Calculated properties

| Formula | System | Method | Signed vertical distance of F above the clean slab's top atoms [Å] | Nearest-neighbor F–Mo distance [Å] | net Bader charge of F [e] |
|---|---|---|---|---|---|
| interstitial F in the Mo(110) subsurface | 1.8 F atoms/nm², lowest-energy site 2.15–4.3 Å below the surface | rev-vdW-DF2 | -3.66 | 2.04 | -0.81 |